{"formula": "WMo₂Si₆", "sg": "C222", "case": "neutral Mo vacancy (V(Mo)), 36-atom cell, from the pure elements", "xc": "r2SCAN", "defect formation energy [eV]": 3.1}
{"formula": "In₂GaAsSb₂", "sg": "Pm", "case": "neutral In antisite on the As site (In(As)) (next to 2 Ga and 2 In), 24-atom cell, from the pure elements", "xc": "PBE", "remark": "doubtful", "defect formation energy [eV]": 1.3}
{"formula": "ScGaYAlN₄", "sg": "Pm", "case": "neutral N vacancy (V(N)) (next to 2 Ga, 1 Sc and 1 Y), 32-atom cell, from the pure elements", "xc": "PBEsol", "defect formation energy [eV]": 2.9}
{"formula": "HfGe₅N₈", "sg": "I-4", "case": "neutral N vacancy (V(N)) (next to 2 Ge and 1 Hf), 28-atom cell, from the pure elements", "xc": "PBE", "remark": "doubtful: it includes the strain energy of another functional's geometry", "defect formation energy [eV]": 1.1}
{"formula": "In₂Al₂PAs₃", "sg": "R3m", "case": "neutral interstitial O (Oᵢ), 32-atom cell, from the pure elements", "xc": "LDA", "defect formation energy [eV]": -2.2}
{"formula": "AgCuIn4", "sg": "I422", "case": "neutral Cu-on-In antisite, 24-atom cell, from the pure elements", "xc": "LDA", "remark": "doubtful: it includes the strain energy of another functional's geometry", "defect formation energy [eV]": 0.9}
{"formula": "RhNiAs", "sg": "P4/nmm", "case": "neutral Rh vacancy, 24-atom cell, from the pure elements", "xc": "r2SCAN", "defect formation energy [eV]": 0.9}
{"formula": "YRu₂Si₂", "sg": "I4/mmm", "case": "neutral Ru vacancy (V(Ru)), 25-atom cell, from the pure elements", "xc": "r2SCAN", "defect formation energy [eV]": 2.6}
{"formula": "Ge2Si", "sg": "Cm", "case": "neutral Ge vacancy (next to 1 Ge and 3 Si), 30-atom cell, Ge-rich", "xc": "PBE", "defect formation energy [eV]": 3.3}
{"formula": "GeSb₂SeTe₃", "sg": "R3m", "case": "neutral Ge vacancy (V(Ge)), 28-atom cell, from the pure elements", "xc": "PBE", "remark": "doubtful: it includes the strain energy of another functional's geometry", "defect formation energy [eV]": 1.1}
{"formula": "ZrMoN₂", "sg": "P-6m2", "case": "neutral Mo antisite on the Zr site (Mo(Zr)), 36-atom cell, from the pure elements", "xc": "PBEsol", "defect formation energy [eV]": 2.0}
{"formula": "W₃AlMo₂N₆", "sg": "Cm", "case": "neutral Mo vacancy (V(Mo)) (site 2 of 2), 36-atom cell, from the pure elements", "xc": "MACE-MPA-0 (machine-learned potential)", "defect formation energy [eV]": 0.4}
{"formula": "ordered Ge₁.₅Si₁.₅N₄", "sg": "Pm", "case": "neutral Si vacancy (V(Si)) (site 1 of 3), 28-atom cell, from the pure elements", "xc": "PBEsol", "defect formation energy [eV]": 11.7}
{"formula": "bct Sn", "sg": "I4/mmm", "case": "neutral C interstitial, 32-atom cell, from the pure elements", "xc": "PET-MAD-S 1.6 (machine-learned potential)", "defect formation energy [eV]": 2.4}
{"formula": "In₃P₂As", "sg": "P3m1", "case": "neutral In self-interstitial (Inᵢ), 24-atom cell, from the pure elements", "xc": "MACE-MPA-0+D3(BJ) (machine-learned potential)", "defect formation energy [eV]": 2.5}
{"formula": "fluorite-type PtIn₂", "case": "neutral Pt vacancy (V(Pt)), 24-atom cell, In-rich", "xc": "r2SCAN", "defect formation energy [eV]": 0.4}
{"formula": "ordered AlP₀.₇₅As₀.₂₅", "sg": "Amm2", "case": "neutral P vacancy (V(P)) (site 2 of 2), 32-atom cell, from the pure elements", "xc": "PBEsol", "defect formation energy [eV]": 4.1}
{"formula": "Na2AuSn", "sg": "F-43m", "case": "neutral Au-on-Na antisite (next to 4 Na and 4 Sn), 32-atom cell, from the pure elements", "xc": "WC", "remark": "doubtful: it includes the strain energy of another functional's geometry", "defect formation energy [eV]": -0.1}
{"formula": "AlBNP", "sg": "P3m1", "case": "neutral interstitial H (Hᵢ), 36-atom cell, from the pure elements", "xc": "PBE+D3", "remark": "doubtful: it includes the strain energy of another functional's geometry", "defect formation energy [eV]": -0.6}
{"formula": "TaNbCN", "sg": "P3m1", "case": "neutral Nb vacancy (V(Nb)), 36-atom cell, from the pure elements", "xc": "PBEsol", "defect formation energy [eV]": 4.6}
{"formula": "SnSi₅Ge₆", "sg": "Cm", "case": "neutral Ge vacancy (V(Ge)) (site 4 of 6), 36-atom cell, from the pure elements", "xc": "PBEsol", "defect formation energy [eV]": 2.3}
{"formula": "MgZnSSe", "sg": "P3m1", "case": "neutral Se antisite on the S site (Se(S)) (site 3 of 3), 48-atom cell, from the pure elements", "xc": "PBEsol", "defect formation energy [eV]": 0.2}
{"formula": "LiAlH₄ (lithium alanate)", "sg": "I4₁/a", "case": "neutral Li vacancy (V(Li)), 60-atom cell, from the pure elements", "xc": "LDA", "defect formation energy [eV]": 3.6}
{"formula": "PtPdTe₂S₂", "sg": "Pm", "case": "neutral S antisite on the Te site (S(Te)) (9-fold site), 24-atom cell, from the pure elements", "xc": "LDA", "remark": "doubtful: it includes the strain energy of another functional's geometry", "defect formation energy [eV]": 0.1}
{"formula": "Sn₃Si₅C₄Ge₄", "sg": "P3m1", "case": "neutral C vacancy (V(C)) (site 1 of 4), 48-atom cell, from the pure elements", "xc": "PET-OMat-S (machine-learned potential)", "defect formation energy [eV]": -0.1}
{"formula": "ordered Si₀.₁₂₅Ge₀.₈₇₅", "sg": "P3m1", "case": "neutral Si antisite on the Ge site (Si(Ge)) (site 7 of 7), 32-atom cell, Ge-rich", "xc": "PBE+D2", "remark": "doubtful: it includes the strain energy of another functional's geometry", "defect formation energy [eV]": -0.1}
{"formula": "In₂GaAs₂Sb", "sg": "P3m1", "case": "neutral Sb antisite on the As site (Sb(As)) (site 2 of 4), 36-atom cell, from the pure elements", "xc": "LDA", "remark": "doubtful: it includes the strain energy of another functional's geometry", "defect formation energy [eV]": 0.2}
{"formula": "InGa₂N₃", "sg": "P6₃mc", "case": "neutral N vacancy (V(N)) (next to 1 Ga and 3 In), 36-atom cell, from the pure elements", "xc": "MACE-MPA-0+D3(BJ) (machine-learned potential)", "defect formation energy [eV]": 1.1}
{"formula": "ordered WS₀.₇₅Se₁.₂₅", "sg": "P3m1", "case": "neutral W vacancy (V(W)) (site 1 of 4), 36-atom cell, from the pure elements", "xc": "MACE-MPA-0+D3(BJ) (machine-learned potential)", "defect formation energy [eV]": 3.1}
{"formula": "Ga3AlAs4", "sg": "I222", "case": "neutral Al-on-As antisite, under +0.5% of biaxial strain in the (100) plane, 32-atom cell, from the pure elements", "xc": "PBEsol", "remark": "doubtful", "defect formation energy [eV]": 2.5}
{"formula": "ordered Ge₀.₂₅Si₀.₇₅", "sg": "P3m1", "case": "neutral Si vacancy (V(Si)) (site 7 of 9), 36-atom cell, Si-rich", "xc": "PBEsol", "remark": "doubtful", "defect formation energy [eV]": 3.3}
{"formula": "MgCd2ZnS2O2", "sg": "Amm2", "case": "neutral Zn interstitial, 32-atom cell, from the pure elements", "xc": "r2SCAN", "defect formation energy [eV]": 2.2}